Task: estimate the DD-RSH-CAM result for a substitutional Ca impurity at the In site (Ca_In) in bixbyite indium oxide (Wyckoff 24d, CN = 6 (O), d_avg = 2.19 Å) (remark: the host's gap may be too wide; this method missed its lab check).
Answer: (+/-) thermodynamic transition level above the valence band edge 1.82 eV and (+/-) thermodynamic transition level below the conduction band edge 1.85 eV

Q: What does G₀W₀@r2SCAN + r2SCAN relaxation energies give for Pt at an interstitial site (Pt_i) in LiNbO3-type lithium tantalate (remark: a lower state may be missing; spin-orbit coupling matters here, and is left out; less sure for a partly filled d or f shell; an unsure finite-size correction; the host's gap is unsure; the guest may have taken a host atom's site; not converged with the cell's size; not checked against measurements)?
A: The (4+/2+) thermodynamic transition level above the valence band edge is 3.24 eV.

Task: estimate the HSE result for In on Sn's site next to Sb on Sn's site in rutile SnO2 (P42/mnm) (in its lowest form at each charge) (remark: not checked against measurements).
Answer: (+/0) thermodynamic transition level above the valence band edge 0.27 eV, linear pressure coefficient of ε(+1/0) − E_VBM -7 meV/GPa and pressure coefficient of the depth of the (+1/0) charge transition level below the conduction band edge 62 meV/GPa

Task: estimate the G₀W₀@r2SCAN + r2SCAN relaxation energies result for Cl at an interstitial site (Cl_i) in ordered In0.5Al0.5P (No. 115) (remark: a lower state may be missing; a charge may not be stable; not converged with the cell's size; not checked against measurements).
Answer: (+/0) thermodynamic transition level above the valence band edge 1.40 eV and acceptor ionization energy (0/-) 1.40 eV

Q: What does HISS give for a substitutional W impurity at the Hf site (W_Hf) in HfO2 (hafnium oxide) (No. 29) (N↑ − N↓ equivalent to 3 μB at q = -1 and 2 μB at q = -2) (remark: one charge is never the lowest (negative U); this method missed its lab check)?
A: The (-/2-) thermodynamic transition level above the valence band edge is 6.16 eV and the (-/2-) thermodynamic transition level below the conduction band edge is 0.81 eV.

Task: estimate the HSE result for a substitutional Cd impurity at the Zr site (Cd_Zr) in m-zirconia (N↑ − N↓ equivalent to 1 μB at q = +1 and 0 μB at q = 0) (remark: the same atoms are lower as another defect; the host itself traps this carrier about as well).
Answer: (+/0) thermodynamic transition level above the valence band edge 0.66 eV and donor ionization energy (+/0) 4.63 eV

Task: estimate the DD-RSH-CAM result for As on Mg's site in MgZnSe2 (P-4m2) (an ordered alloy).
Answer: (3+/2+) thermodynamic transition level above the valence band edge 0.46 eV, (3+/2+) thermodynamic transition level below the conduction band edge 3.30 eV, (2+/+) thermodynamic transition level above the valence band edge 0.90 eV, (2+/+) thermodynamic transition level below the conduction band edge 2.85 eV, (+/0) thermodynamic transition level above the valence band edge 2.38 eV and donor ionization energy (+/0) 1.37 eV

Q: What does DD-RSH-CAM give for Co on Si's site in Si2CN4 (Aea2) (remark: less sure for a partly filled d or f shell; this method missed its lab check)?
A: The (+/0) thermodynamic transition level above the valence band edge is 1.06 eV, the donor ionization energy (+/0) is 6.40 eV, the acceptor ionization energy (0/-) is 1.67 eV, the (0/-) thermodynamic transition level below the conduction band edge is 5.79 eV, the (-/2-) thermodynamic transition level above the valence band edge is 3.52 eV and the (-/2-) thermodynamic transition level below the conduction band edge is 3.93 eV.

Task: estimate the HSE result for the Mg–S complex (Mg_Al–S_N) in wurtzite aluminum nitride (ground-state configuration in each charge state) (remark: not checked against measurements).
Answer: (+/0) thermodynamic transition level above the valence band edge 0.29 eV, linear pressure coefficient of ε(+1/0) − E_VBM -2 meV/GPa and pressure coefficient of the depth of the (+1/0) charge transition level below the conduction band edge 45 meV/GPa

Q: What does G₀W₀@r2SCAN + r2SCAN relaxation energies give for Mo at an interstitial site (Mo_i) in rhombohedral perovskite lanthanum aluminate (remark: a lower state may be missing; less sure for a partly filled d or f shell; r2SCAN misplaces the host's 4f levels; a charge may not be stable; the host's gap may be too narrow; not converged with the cell's size; not checked against measurements)?
A: The (-/2-) thermodynamic transition level above the valence band edge is 5.69 eV.

Q: What does DD-RSH-CAM give for La on Al's site in InAl3P4 (P-43m) (an ordered alloy) (remark: less sure for a partly filled d or f shell)?
A: The (+/0) thermodynamic transition level above the valence band edge is 0.15 eV and the donor ionization energy (+/0) is 2.40 eV.

Q: What does HISS give for the Ga–In complex (Ga_Ge–In_Ge) in diamond-cubic germanium (N↑ − N↓ equivalent to 1 μB at q = -1 and 0 μB at q = -2) (remark: the pair isn't bound at some charges; this method missed its lab check)?
A: The (-/2-) thermodynamic transition level above the valence band edge is 0.55 eV and the (-/2-) thermodynamic transition level below the conduction band edge is 0.51 eV.

Q: What does HSE give for La on Hf's site next to N on O's site in HfSiO4 (I41/amd) (in its lowest form at each charge) (remark: the pair may not be bound; not checked against measurements)?
A: The acceptor ionization energy (0/-) is 2.08 eV, the linear pressure coefficient of ε(0/-1) − E_VBM is 0 meV/GPa and the pressure coefficient of the depth of the (0/-1) charge transition level below the conduction band edge is 24 meV/GPa.

Task: estimate the rev-vdW-DF2 result for tantalum adatom on a free-standing trigonal-prismatic (2H) WS2 monolayer (remark: the same atoms are lower as another defect; such values missed their lab check).
Answer: (+/0) thermodynamic transition level above the valence band edge 0.83 eV, donor ionization energy (+/0) 1.04 eV, (+1/0) charge transition level relative to the vacuum level -5.10 eV, acceptor ionization energy (0/-) 1.76 eV, (0/-) thermodynamic transition level below the conduction band edge 0.10 eV and (0/-1) charge transition level relative to the vacuum level -4.17 eV

Task: estimate the HSE result for As on Te's site in rhombohedral Bi2Te3 (R-3m) (on the 6c site with 3 Bi + 2 Te neighbours at a mean 3.36 Å) (remark: spin-orbit coupling matters here, and is left out; a charge may not be stable; this method missed its lab check).
Answer: (+/-) thermodynamic transition level above the valence band edge 0.01 eV and (+/-) thermodynamic transition level below the conduction band edge 0.85 eV

Task: estimate the DD-r2SCAN result for a substitutional Sb impurity at the Ga site (Sb_Ga) in zinc-blende gallium phosphide (N↑ − N↓ equivalent to 0 μB at q = +2 and 1 μB at q = +1).
Answer: (2+/+) thermodynamic transition level above the valence band edge 1.04 eV and (2+/+) thermodynamic transition level below the conduction band edge 1.32 eV

Q: What does DD-r2SCAN give for La on Zr's site next to a vacancy of O in HfZrO4 (Pc) (on the O site with 1 Hf + 2 Zr neighbours at a mean 2.11 Å, net spin 1 μB at charge +2 and 0 μB at charge +1) (remark: the host itself traps this carrier about as well)?
A: The (2+/+) thermodynamic transition level above the valence band edge is 0.79 eV and the (2+/+) thermodynamic transition level below the conduction band edge is 5.55 eV.

Task: estimate the r²SCAN result for the N–O complex (N_Si–O_i) in diamond cubic silicon (N↑ − N↓ equivalent to 1 μB at q = 0 and 0 μB at q = -1) (remark: this method missed its lab check).
Answer: acceptor ionization energy (0/-) 0.73 eV and (0/-) thermodynamic transition level below the conduction band edge 0.05 eV

Q: What does DD-RSH-CAM give for Pd on Mg's site in MgAl2O4 spinel (Fd-3m) (remark: less sure for a partly filled d or f shell; the carriers may be the host's own; a charge may not be stable; the host's gap may be too wide)?
A: The (3+/2+) thermodynamic transition level above the valence band edge is 0.54 eV, the (3+/2+) thermodynamic transition level below the conduction band edge is 8.69 eV, the (2+/+) thermodynamic transition level above the valence band edge is 0.89 eV and the (2+/+) thermodynamic transition level below the conduction band edge is 8.34 eV.

Q: What does DD-r2SCAN give for a substitutional Pt impurity at the Ti site (Pt_Ti) in rutile (titanium dioxide) (N↑ − N↓ equivalent to 1 μB at q = +1 and 0 μB at q = 0) (remark: depends on the cell's size)?
A: The (+/0) thermodynamic transition level above the valence band edge is 0.71 eV and the donor ionization energy (+/0) is 2.76 eV.

Q: What does r2SCAN with HSE06 band edges give for a substitutional Li impurity at the Ga site (Li_Ga) in luzonite-type Ga0.75Al0.25As (ordered alloy) (remark: may be too deep; only probably shallow)?
A: The acceptor ionization energy (0/-) is 0.04 eV and the (0/-) thermodynamic transition level below the conduction band edge is 1.63 eV.

Task: estimate the HSE result for a substitutional Ag impurity at the Si site (Ag_Si) in zinc-blende Si0.5Ge0.5 (alloy with ordered site occupancy, spin-only moment 2 μ_B at charge state +1, 1 μ_B at charge state 0) (remark: the spin is unsure).
Answer: (+/0) thermodynamic transition level above the valence band edge 0.18 eV and donor ionization energy (+/0) 0.91 eV

Task: estimate the DD-r2SCAN result for an O antisite on the N site (O_N) in sinoite (disilicon dinitride oxide) (N↑ − N↓ equivalent to 1 μB at q = -2 and 0 μB at q = -3) (remark: one charge is never the lowest (negative U)).
Answer: (2-/3-) thermodynamic transition level above the valence band edge 7.02 eV and (2-/3-) thermodynamic transition level below the conduction band edge 1.02 eV

Task: estimate the r2SCAN with HSE06 band edges result for a substitutional Sc impurity at the Nb site (Sc_Nb) in ferroelectric lithium niobate (remark: less sure for a partly filled d or f shell; the carriers may be the host's own; a charge may not be stable; the host's gap is unsure).
Answer: (4+/2+) thermodynamic transition level above the valence band edge 0.83 eV and (4+/2+) thermodynamic transition level below the conduction band edge 4.20 eV

Task: estimate the HSE result for O at an interstitial site (O_i) in BiSbTe3 (No. 10) (ordered alloy) (remark: an unsure finite-size correction; a lower state may be missing; spin-orbit coupling matters here, and is left out; a charge may not be stable; this method missed its lab check).
Answer: (0/2-) thermodynamic transition level above the valence band edge 0.36 eV and (0/2-) thermodynamic transition level below the conduction band edge 0.28 eV

Q: What does HSE give for In adatom on freestanding monolayer 1T-ZrSe2 (remark: a shallow level, mostly set by the cell's size; depends on the cell's size; such values missed their lab check)?
A: The (+/0) thermodynamic transition level above the valence band edge is 1.00 eV, the donor ionization energy (+/0) is 0.21 eV and the (+1/0) charge transition level relative to the vacuum level is -5.18 eV.

Q: What does HSE give for an adatom of Cu on free-standing monolayer 2H-MoTe2 (remark: the same atoms are lower as another defect; a charge is only barely stable; such values missed their lab check)?
A: The acceptor ionization energy (0/-) is 1.43 eV, the (0/-) thermodynamic transition level below the conduction band edge is 0.14 eV and the (0/-1) charge transition level relative to the vacuum level is -3.79 eV.

Task: estimate the DD-r2SCAN result for the O–O complex (O_N–O_i) in β-silicon nitride (3-fold Si-coordinated N site, mean distance 1.73 Å, total magnetic moment 1 μB for q = 0 and 0 μB for q = -1).
Answer: acceptor ionization energy (0/-) 1.92 eV and (0/-) thermodynamic transition level below the conduction band edge 5.03 eV

Q: What does DD-r2SCAN give for the Fe–Si complex (Fe_Ga–Si_Ga) in monoclinic gallium oxide (ground-state configuration in each charge state) (remark: the pair may not be bound; its two charges lie on unlike sites or axes; not checked against measurements)?
A: The (2+/+) thermodynamic transition level above the valence band edge is 0.70 eV, the linear pressure coefficient of ε(+2/+1) − E_VBM is 15 meV/GPa and the pressure coefficient of the depth of the (+2/+1) charge transition level below the conduction band edge is 30 meV/GPa.

Task: estimate the HSE result for the N–Si complex (N_O–Si_Ga) in InGaZnO4 (IGZO) (No. 10) (ordered cations, at the O site with nearest neighbours 2 Ga + 2 Zn (d_avg = 2.03 Å), spin moment 1 μB in the +1 charge state and 0 μB in the 0 charge state).
Answer: (+/0) thermodynamic transition level above the valence band edge 1.52 eV and donor ionization energy (+/0) 1.50 eV

Q: What does DD-RSH-CAM give for a substitutional Be impurity at the Y site (Be_Y) in YAl3N4 (No. 8) (ordered alloy) (remark: this method missed its lab check)?
A: The (+/-) thermodynamic transition level above the valence band edge is 1.95 eV and the (+/-) thermodynamic transition level below the conduction band edge is 2.30 eV.

Q: What does r²SCAN give for a vacancy of B in h-BN (P63/mmc) (net spin 1 μB at charge -2 and 0 μB at charge -3, in a metastable form at charge -3) (remark: an unsure charge correction; this method missed its lab check)?
A: The (2-/3-) thermodynamic transition level above the valence band edge is 4.56 eV and the (2-/3-) thermodynamic transition level below the conduction band edge is 0.23 eV.